Formula  Space group  Case  Functional  Drude plasma energy ħω_p [eV]
Al$_6$Si$_4$Sb  R$\bar{3}$c  -  r2SCAN, from the optical spectrum  4.82
magnesium aluminum germanide Mg$_4$Al$_3$Ge$_4$  C2/m  -  r2SCAN, from the optical spectrum  4.49
ReOBr$_2$  C2/m  -  r2SCAN, from the optical spectrum  3.77
palladium selenide Pd$_4$Se  P$\bar{4}$2$_1$c  -  r2SCAN, from the optical spectrum  2.62
CoSeBr  Pmmn  -  r2SCAN+rVV10, from the optical spectrum  1.63
zirconium lead carbide Zr$_2$Pb$_2$C  P$\bar{3}$m1  -  r2SCAN+rVV10, from the optical spectrum  4.51
strontium thallium germanide Sr$_3$Tl$_2$Ge  Cmcm  -  r2SCAN+rVV10, from the optical spectrum  2.60
magnesium aluminum silicide Mg$_4$Al$_4$Si$_3$  Immm  -  r2SCAN, from the optical spectrum  7.37
lithium magnesium palladium antimonide LiMg$_2$Pd$_3$Sb$_3$  Imm2  -  r2SCAN, from the optical spectrum  6.22
tungsten boride W$_2$B$_7$  P$\bar{3}$m1  wavelength: 633, thickness: 10  r2SCAN, from the optical spectrum  2.82
CsScI3  P63/mmc, hexagonal  -  r2SCAN+rVV10, from the optical spectrum  1.74
Li-Pd-Al compound LiPdAl$_2$  Fm$\bar{3}$m  -  r2SCAN, from the optical spectrum  7.27
CaIrSb  Pnma  -  r2SCAN, from the optical spectrum  3.75
Mg-Ir-Al compound Mg$_6$IrAl$_2$  P$\bar{6}$2m  -  r2SCAN, from the optical spectrum  5.14
Na-Pd compound Na$_2$Pd  I4/mcm  -  r2SCAN, from the optical spectrum  5.09
Pd-Pb compound PdPb$_2$  Fm$\bar{3}$m  wavelength: 633, thickness: 10  PBEsol, from the optical spectrum  7.18